Crystal, Symmetry, Case, Theory, Remark, Result
gas-phase abstraction Ru(CH2CHCHCH2)(PhEt) + OH → Ru(cyclo[C(CHCH3)CHCHCHCHCH])(CH2CHCHCH2) + H2O, -, PhEt: ethylbenzene, ωB97X-D3(BJ), -, "activation entropy at 298 K and 1 bar (from separated reactants, doublet path) -149.0 J/(mol K); zero-point contribution to the activation enthalpy (from separated reactants, doublet path) -3.5 kJ/mol"
Si-I, -, "Ti substitutional, total magnetic moment 0 μB for q = 0 and 1 μB for q = -1", HISS, such values missed their lab check, emission width at 0 K (electron capture at charge 0) 0.08 eV; emission width at 0 K (hole capture at charge -1) 0.08 eV
gas-phase reaction MgCp2(NH3) → MgCp2 + NH3, -, -, a collision-limit estimate on ωB97M(2)//PBE0-D3(BJ), not checked against measurements; at the collision or kT/h limit, log10 of an upper bound on the high-pressure rate constant in s⁻¹ (400 °C) 13.1
OH-terminated amorphous SiO2 (4.1 OH nm⁻²), -, "reaction O-H* + Hf(MeCp)2Me2 → O-Hf(MeCp)2Me* + CH4 (Hf(MeCp)2Me2 = dimethylbis(methylcyclopentadienyl)hafnium) at a full inhibitor layer of (dimethylamino)trimethylsilane (bound by SiMe3(NMe2) + H* → SiC3H9* + C2H7N; 2.8 per nm²), less one molecule per cell,, simulation cell cross-section 1.45 nm²", r2SCAN+rVV10, one patch of a glass that a learned potential made; the slab has a lower form, reacting H-C distance at the transition state 1.42 Å; reacting Hf-O distance at the transition state 2.65 Å; reacting O-H distance at the transition state 1.18 Å; reacting Hf-C distance at the transition state 2.51 Å
"thermal ALD of Ir on Ir(111) from Ir(acac)(CO)2, then H2O2", -, "doses: 10 Pa for 2 s then 100 Pa for 10 s, with 5 s purges, acac: acetylacetonate", a mean-field microkinetic model on RPBE//rev-vdW-DF2 (worse than guessing on published processes), "this model missed its lab check; the model has no sink for the precursor's carbon, so any that stays limits growth; etching, with solid C favoured; that may be false, as this functional puts deposition too far uphill; etching may be this functional's error", net Ir growth per cycle (200 °C) -8.7 atoms/nm²
"freestanding HfO2 membrane with (111) faces and 5 cation layers, derived from the centrosymmetric Pbcn polymorph", -, "planes indexed using lattice constants 4.9, 5.7, 5.2 Å, surface oxygen replaced by NH, 2 on each face of the 48 Å² cell", r2SCAN on r2SCAN+rVV10 geometries, not checked against measurements; it may have no barrier to the lower form; only metastable, "surface energy (mean of both faces, relative to the crystal and free NH3 and H2O at 0 K) 2.25 J/m²; energy relative to the bulk monoclinic (P21/c) phase and free NH3 and H2O at 0 K 767.3 meV per cation; energy change from the bare film (per O replaced by NH, taking up NH3 and giving off H2O, negative if favorable) 1.139 eV"
the reaction SiH3N(CH3)2* → SiH2N(CH3)2* + H* on Ni/Si-terminated NiSi(111) precovered with 1.7 CH2CHCH2 per nm², -, 1.16 nm² cell, r2SCAN+rVV10//rev-vdW-DF2, the same calculation in rev-vdW-DF2 missed its lab check on clean surfaces' barriers, energy of the transition state relative to the gas-phase reactant -1.01 eV
*AlH3I + *TaI4 → *TaHI4 + *AlH2I on Al-terminated Al3Ta(110), -, -, optB88-vdW//rev-vdW-DF2, the same calculation in rev-vdW-DF2 missed its lab check, activation barrier from the separately adsorbed reactants 0.87 eV
gaseous AlMeF2, -, name: difluoro(methyl)aluminium, ωB97X-D3(BJ), -, zero-point energy 1.118 eV; lowest harmonic wavenumber 86 cm-1; highest harmonic wavenumber 3157 cm-1
short-circuited W(110)/Hf0.5Zr0.5O2(001)/W(110) capacitor with a polar Pca2_1 film, -, "8 cation planes thick, ordered alloy, bcc W strained to fit the film, abrupt single-domain model, polarization counted from cubic fluorite, with Nb in place of all the outermost cations and 1/2 O added for each outermost cation at its top interface, polarized toward the top interface, planes counted from the interface that the polarization points away from", r2SCAN+rVV10, not checked against measurements, mean cation Bader charge in cation plane 7 2.66 e; mean cation Bader charge in cation plane 8 2.30 e
gas-phase dissociative electron attachment e⁻ + ZrMe3 → ZrMe2⁻ + CH3, -, -, CCSD(T)//ωB97X-D3(BJ), not checked against measurements, thermochemical threshold energy at 0 K 2.33 eV
gas-phase reaction MoO(NMe2)4 → Mo(O)H(NMe2)3 + MeN=CH2, -, -, PBE0-D3(BJ), not checked against measurements, activation enthalpy at 298 K (one step) 181.7 kJ/mol; activation entropy at 298 K and 1 bar (one step) -24 J/(mol K)
OH-terminated amorphous Al2O3 (7.2 OH nm⁻²), -, "reaction Mo(CO)6 → Mo(CO)5* + CO at a full inhibitor layer of ethanethiol (bound by EtSH + OH* → C2H5S* + H2O; 4.5 per nm²), less one molecule per cell,, simulation cell cross-section 1.11 nm²", r2SCAN+rVV10, not checked against measurements; one patch of a glass that a learned potential made; the slab has a lower form, transition-state energy (relative to the separated reactants) 0.51 eV; activation barrier (from the adsorbed state) 1.20 eV; reaction energy (from the separated reactants to the adsorbed products) 0.26 eV; reaction energy (from the separated reactants to the separated products) 0.26 eV
monoclinic BaAu2Sb2, P2_1/m, "r2SCAN cell and atomic positions, with c > a > b", DFT-HSE06, "without dispersion, so weakly bound layers or chains may lie too far apart", "product ρλ of resistivity and mean free path (constant mean free path, from the conductivity's mean over directions) 23.5 ×10⁻¹⁶ Ω m²"
bare Ru(0001) vs. a-HfO2 (6.7 OH/nm²), -, "initial uptake of tetrakis(tert-butoxo)hafnium after the inhibitor (dimethylamino)trimethylsilane (100 Pa; a layer with a one-molecule gap in each cell wherever it stays), 10 Pa precursor partial pressure", transition-state theory on rev-vdW-DF2//r2SCAN+rVV10 (no better than guessing on published processes), "this method missed its lab check on sticking probabilities; first steps on ideal surfaces, not a film's selectivity; one patch of a glass that a learned potential made; this approach missed its lab check on selectivity; uptake on HfO2 is rough; uptake on Ru(0001) may be too high", log10 of the uptake rate on Ru(0001) over that on HfO2 (150 °C) 13.9; log10 of the uptake rate on Ru(0001) over that on HfO2 (250 °C) 11.5
dissociation of adsorbed AlBr3 into adsorbed AlBr2 and Br on W(110), -, -, harmonic transition-state theory on RPBE//rev-vdW-DF2, a bond is so stretched that an adsorbate may be little more than its pieces, "log10 of the backward rate constant in s⁻¹ (300 °C, per site at unit coverages) 5.5"
F-atom loss on electron ionization of gaseous CrF5 (products: CrF4⁺ + F + 2 e⁻), -, -, ωB97M-V//ωB97X-D3(BJ), not checked against measurements, thermochemical threshold energy at 0 K 13.20 eV
bare a-InGaZnO4, -, "Si atom (bonded to 4 O, and to O of the surface) of intact adsorbed Si(OEt)4, coverage 0.86 × 10¹⁴ cm⁻²", HSE06 ΔSCF on r2SCAN+rVV10 geometries, "its lab check passed, but had no case like this; one small patch, and a learned potential made the glass; at best metastable, as a reacted form is lower", "core-level Si 2p3/2 binding energy (from the vacuum level of the adsorbate-free surface, calibrated to one measured line) 108.30 eV"
2-atom Mo cluster on bare C54-TiSi2(001), -, -, r2SCAN+rVV10, "the thin slab distorts; the surface is metastable, as it has a lower form; this method missed its lab check; reactions weren't searched for, so a lower one may exist", "energy of a form that breaks surface bonds, relative to the lowest intact form -2.80 eV"
cubic RuAl, Pm-3m, "(111) surface plane, 15.5 Å thick slab, stepped cut, 4.22 × 7.30 Å surface cell, topmost Ru atom", DFT-r2SCAN, r2SCAN probably overstates the clean faces' magnetism, Bader charge -1.02 e; shortest Ru-Al distance 2.457 Å; atomic magnetic moment 1.48 μB
"Y,Si-codoped polar orthorhombic (Pca2_1) HfO2 with Y on 12.5% and Si on 6.25% of the cation sites and compensating vacancies on 3.12% of the O sites", -, "fully relaxed, one Hf26Y4Si2O62 special quasirandom structure (SQS), single-domain, x_1 along the long axis and x_3 along P, with P referenced to fluorite", DFT-r2SCAN, not checked against measurements; the polar phase is strongly distorted, piezoelectric constant d31 -11.6 pm/V; piezoelectric constant d32 -3.9 pm/V; piezoelectric constant d15 -0.4 pm/V; piezoelectric constant d24 11.6 pm/V
bare Co(0001), -, "reaction CoCp2 → C10H9Co* + H* (by C-H scission; CoCp2 = bis(cyclopentadienyl)cobalt) at a full inhibitor layer of aniline (bound by aniline → C6H6N* + ½ H2; 2.0 per nm²), less one molecule per cell,, 1.47 nm² cell", r2SCAN+rVV10, an unconfirmed saddle, Bader charge of the reacting Co atom at the transition state 0.03 e; Bader charge of the reacting C atom at the transition state -0.20 e; Bader charge of the reacting H atom at the transition state -0.05 e
4H-SiC, P63mc, "P on C's site next to P on Si's site, 4H polytype, charge 0, on the C site with 4 Si at 1.88 to 1.90 Å and the Si site with 4 C at 1.88 to 1.89 Å, atom: C with 1 P at 1.81 Å and 3 Si at 1.89 to 1.90 Å, 1.8 Å from the defect", DFT-r2SCAN, -, Bader charge of C (ground state) -2.51 e; change in the Bader charge of C (from the perfect crystal) 0.22 e
a-In–Ga–Zn–O with cation ratio In:Ga:Zn = 1:2:1, -, hydroxyl's O at interstitial H (charge -1; with two electrons trapped on metals), LAK ΔSCF on r2SCAN geometries, a learned potential made the glass; some sites may ionize in a larger cell; most sites include a lasting rearrangement of the glass; most sites are probably less stable than at charge +1, scatter (1σ) of the core-level O 1s binding-energy shift (over 16 sites) 0.57 eV
gaseous WF2, -, -, PBE0-D3(BJ), spin-orbit coupling is treated only roughly; a ground state's spin is unsure, dipole moment 0.00 D; HOMO energy -6.04 eV; calculated HOMO-LUMO gap 2.95 eV; zero-point energy 9.6 kJ/mol; standard entropy at 298 K 271 J/(mol K); harmonic wavenumber of the strongest infrared band 729 cm-1
dissociation of adsorbed CH3N(C)CH2CH(CH3)O into adsorbed CH3N(C)CH2CH(CH2)O and H on Ni(111), -, -, optB88-vdW//rev-vdW-DF2, the same calculation in rev-vdW-DF2 missed its lab check, activation barrier from the adsorbed reactant 1.32 eV
"F-adsorbed TiN(100) (θ = 16.8 F/nm², initially adsorbate-free surface)", -, "reaction F(g) → F(surface), 0.71 nm^2 surface supercell", RPBE//r2SCAN+rVV10, "not checked against measurements; a rebuilt layer, which a real surface needn't reach; the slab may be too thin", mean reaction energy (from zero up to this coverage) -4.56 eV
gas-phase reaction Zr(NEt2)4 + H2S → Zr(NEt2)3(SH) + HNEt2, -, -, ωB97M(2)//PBE0-D3(BJ), not checked against measurements; the barrier from the reactants' complex may be much higher, "activation enthalpy at 298 K (one step, from separated reactants) 3.8 kJ/mol"
"Ga-site-doped GaN (P63mc, [Zn]/([Zn]+[Ga]) = 2.78%, N_Zn = 1.2×10²¹ cm⁻³)", -, "periodic charge-neutral doping, pristine r2SCAN lattice constants, SOC not included", HSE06 on r2SCAN geometries, not checked against measurements; its carriers are neither clearly free nor bound, shift of the conduction band edge on doping (aligned at the host's cores) 0.056 eV; spectral weight kept by the conduction band edge 100 %; share of the conduction band edge on Zn 0.7 %; spin splitting of the conduction band edge (minority minus majority) 0.014 eV
adsorbate-free Mo (110) facet, -, "Si atom (in SiH; bonded to H, and to 3 Mo of the surface) of reacted SiH2Cl2 (split into SiH2 (on Mo) and 2 × Cl (on Mo)), coverage 0.89 × 10¹⁴ cm⁻²", r2SCAN ΔSCF on r2SCAN+rVV10 geometries, not checked against measurements; other products may be lower, "core-level Si 2p3/2 binding-energy shift (relative to Si bonded to 2 H and 2 Cl in gaseous SiH2Cl2, after adding the adsorbate-free surface's work function) -5.22 eV; initial-state part of the Si 2p3/2 shift (relative to Si bonded to 2 H and 2 Cl in gaseous SiH2Cl2, after adding the adsorbate-free surface's work function) -1.56 eV; final-state (screening) part of the Si 2p3/2 shift (relative to Si bonded to 2 H and 2 Cl in gaseous SiH2Cl2, after adding the adsorbate-free surface's work function) -3.66 eV"
ZrSiO4, I41/amd, As on O's site, r2SCAN with HSE06 band edges, this method missed its lab check on levels, zero phonon line (hole capture at charge -1) 4.12 eV; relaxation energy (hole capture at charge -1) 1.02 eV; mean phonon energy (hole capture at charge -1) 64 meV; lower bound on the Huang Rhys factor (hole capture at charge -1) 16.1; classical barrier to nonradiative capture (hole capture at charge -1) 2.34 eV; emission width at 300 K (hole capture at charge -1) 0.65 eV
cubic C, Fd-3m, "Sn substitutional, 1 × 10²⁰ neutral defects per cubic centimeter", r2SCAN + T-matrix and Boltzmann transport, this method missed its lab check, mean phonon-defect scattering rate (4 THz) 9.0 ns⁻¹; mean phonon-defect scattering rate (6 THz) 690 ns⁻¹; mean phonon-defect scattering rate (8 THz) 210 ns⁻¹; mean phonon-defect scattering rate (12 THz) 71 ns⁻¹; mean phonon-defect scattering rate (16 THz) 120 ns⁻¹; mean phonon-defect scattering rate (24 THz) 110 ns⁻¹